Within r2SCAN with HSE06 band edges, Li on Zn's site in ZnAlAsS (R3m) (remark: further charges may be stable) is found to have an emission FWHM at 300 K for electron capture in charge state 0 of 0.45 eV. Within r2SCAN+rVV10, a (001)-oriented C12H12HoNaO12 surface (C222_1, no. 20) (outermost layer 2 H (out of CH2), subsurface O, O, O, C (out of CH2) and H) (remark: 4f levels left out) is found to have a calculated surface gap of 2.93 eV. The Mg_Y defect in Y4N2S3 (Pnnm, no. 58) (at (0.21, 0.44, 0), Wyckoff 4g, synthesis conditions most conducive to this defect) was studied in r2SCAN with HSE06 band edges (remark: further charges may be stable), where its energy of formation for net charge +2 with the electron chemical potential at the VBM equals 0.07 eV, its energy of formation for net charge +1 with the electron chemical potential at the VBM equals 1.04 eV, its energy of formation for net charge 0 with the electron chemical potential at the VBM equals 2.22 eV and its energy of formation for net charge -1 with the electron chemical potential at the VBM equals 2.97 eV. Ge_Si-S_O in alpha-quartz SiO2 was studied in DFT (r2SCAN), where its association energy ((Ge_Si–S_O)^+1 from Ge_Si^0 + S_O^+1, positive = bound) equals 0.48 eV, its association energy ((Ge_Si–S_O)^0 from Ge_Si^0 + S_O^0, positive = bound) equals 0.67 eV and its association energy ((Ge_Si–S_O)^-1 from Ge_Si^-1 + S_O^0, positive = bound) equals 1.01 eV. Interstitial Te in CaAl2Te4 (P4/nbm) (in the growth that favours it most) was studied in r2SCAN+rVV10 with HSE06 band edges, where its energy of formation for net charge +2 with the electron chemical potential at the VBM equals -0.68 eV, its energy of formation for net charge +1 with the electron chemical potential at the VBM equals 0.44 eV, its energy of formation for net charge 0 with the electron chemical potential at the VBM equals 1.66 eV, its energy of formation for net charge -1 with the electron chemical potential at the VBM equals 3.40 eV and its energy of formation for net charge -2 with the electron chemical potential at the VBM equals 5.47 eV. The Re_W defect in tungstenite (WS2) (P6_3/mmc, no. 194) was studied in r2SCAN+rVV10 with HSE06 band edges, where its number of unpaired electrons (q = +1) equals 0.00, its number of unpaired electrons (q = 0) equals 1 and its number of unpaired electrons (q = -1) equals 0.00. Within r2SCAN+rVV10, a (10-1)-oriented CsAuCl4 surface (C2/c, no. 15) (outermost layer Cl, subsurface Cl and CsAu) is found to have an outward relaxation of surface Cl atoms relative to the slab center of 0.00 Å. Cd2Ge2As3P (C2) was studied in r2SCAN+rVV10 with HSE06 band edges, where its p-type pinning energy E_pin(p) − E_VBM equals -0.26 eV and its depth of the n-type pinning level below EC equals -0.33 eV.